With r²SCAN+rVV10, we obtain for a free-standing (011) film of 8 cation layers cut from monoclinic (P21/c) Hf0.5Zr0.5O2 (Hf and Zr in alternate planes, in-plane lattice relaxed, with areas as cut, bare) (remark: not checked against measurements) a CN_eff (cation layer 1 from the surface, two-face average) of 5.3, a CN_eff (cation layer 2 from the surface, two-face average) of 6.35, a CN_eff (cation layer 3 from the surface, two-face average) of 6.8 and a CN_eff (cation layer 4 from the surface, two-face average) of 6.8.